According to DFT-PBEsol, SrRh2P2 in I4/mmm has a computed band gap of 0.00 eV.